{"formula": "decomposition of surface-bound cyclo[CH(SiCl)CHCHCHCH] to surface cyclopentadienyl and surface SiCl on CoSi2(110) terminated by both Co and Si", "xc": "optB88-vdW//rev-vdW-DF2", "remark": "not checked against measurements", "ΔrE for separately adsorbed species [eV]": -0.24}
{"formula": "interstitial O2 in a-InGaZnO4 (cooling rate 3 K/ps)", "case": "at a site beside a void where it rests at charge 0 as a triplet O2 molecule, with O bonded to no metal, and O bonded to no metal, Fermi level at the conduction band minimum, against O2 gas", "xc": "DD-PBE0", "remark": "a learned potential made the glass; not checked against measurements, and a related check on crystals missed; without dispersion; one site in one model", "formation energy in charge state 0 [eV]": 0.74, "formation energy in charge state -1 [eV]": -0.08, "formation energy in charge state -2 [eV]": -0.62}
{"formula": "aqueous cleavage of the Si-Si bond of Si(OH)3-SiH2CH3 (a cluster model of carbon-doped silicon) by OH⁻", "case": "3 further explicit waters, etchant at 1 mol/L, associative path", "xc": "ωB97M-V/SMD//B3LYP-D4", "remark": "this method missed its lab check; B3LYP-D4 and ωB97M-V disagree, so the saddle may be misplaced", "gas-phase electronic contribution to the activation free energy at 25 °C [kJ/mol]": 23.2, "continuum solvation contribution to the Gibbs energy of activation at 25 °C [kJ/mol]": 23.3, "zero-point vibrational energy (ZPVE) contribution to the Gibbs energy of activation at 25 °C [kJ/mol]": -1.2, "thermal enthalpy contribution to the Gibbs free energy of activation at 25 °C [kJ/mol]": -1.0, "ΔG‡ − ΔH‡ at 25 °C (entropic term, −TΔS‡) [kJ/mol]": 2.8}
{"formula": "a-InGaZnO (In:Ga:Zn = 4:2:3)", "case": "Ga atom (bonded to 4 O at 1.84 to 1.86 Å), defect-free, quenched sample 6", "xc": "r²SCAN", "remark": "such values missed their lab check; a learned potential made the glass", "nuclear quadrupole coupling constant C_Q of ⁷¹Ga [MHz]": 16.3, "asymmetry ηQ of the quadrupole coupling tensor": 0.77}
{"formula": "SiF(CH3)3 adsorbate on Ru(0001)", "xc": "rev-vdW-DF2", "intra-adsorbate C–Si bond length [Å]": 1.86, "intra-adsorbate Si–F bond length [Å]": 1.66}
{"formula": "indium monoarsenide", "sg": "No. 216", "case": "Li interstitial at a (110) APB, after sliding sideways from the ideal structure, charge +1", "xc": "r²SCAN", "Q_Bader(Li), lowest-energy fault site [e]": 0.88, "distance between lithium and its closest atom at the energetically most favorable site in the fault [Å]": 2.614, "QTAIM charge of Li at a site remote from the fault [e]": 0.88, "Li nearest-neighbour distance far from the fault plane [Å]": 2.626}
{"formula": "gas-phase dissociative electron attachment e⁻ + SiMe3(dmp) → SiMe2(dmp) + CH3⁻", "case": "dmp: 3-dimethylaminopropyl", "xc": "PBE0-D3(BJ)//ωB97X-D3(BJ)", "remark": "not checked against measurements", "thermochemical threshold at 0 K [eV]": 3.81}
{"formula": "vacancy-compensated Gd-doped Pca2₁ ZrO2, Gd on 12.5% of cation sites and vacancies on 3.12% of O sites", "case": "(111) film at 0% biaxial strain, one quasi-random Zr28Gd4O62 cell, single domain, axis 1 the long one and 3 along the polarization as counted from fluorite", "xc": "PBEsol", "remark": "not checked against measurements; a more distorted form of the stress-free polar phase is lower", "elastic stiffness constant C44 [GPa]": 65, "elastic stiffness constant C55 [GPa]": 62, "elastic stiffness constant C66 [GPa]": 92}
{"formula": "gaseous [SrEt2]2", "xc": "PBE0-D3(BJ)", "d_min(Sr-C), central atom to ligand [Å]": 2.546, "longest Sr-C bond length, centre to ligand [Å]": 2.779, "intrinsic atomic orbital charge on the central Sr [e]": 1.78, "QTAIM atomic charge q(Sr) at the central atom [e]": 1.53, "interatomic distance between the two central atoms [Å]": 3.160}
{"formula": "CH3C(C)CH2 adsorbed on Ni(111)", "xc": "RPBE//rev-vdW-DF2", "remark": "the same calculation in rev-vdW-DF2 missed its lab check", "ΔEf [CH4(g)/H2(g) reference] [eV]": 5.02}
{"formula": "entrance-channel complex of the gas-phase AlF3 + Al(CH3)2Cl → AlClF2 + Al(CH3)2F exchange reaction", "case": "singlet", "xc": "ωB97M-V//ωB97X-D3(BJ)", "remark": "not checked against measurements", "H_rel (298 K, separated reactants as zero) [kJ/mol]": -146.7}
{"formula": "an O vacancy with added 2 H near the interface of amorphous Al2O3 on bixbyite In2O3(001)", "case": "4.7 Å into the bixbyite In2O3 from interface 1", "xc": "HSE06", "remark": "one site in one model; the passivant doesn't stay bonded at the defect; not checked against measurements", "defect passivation energy for atom exchange with H2 molecules at a mid-gap Fermi level in bixbyite-type In2O3 (negative when exothermic) [eV]": -2.06}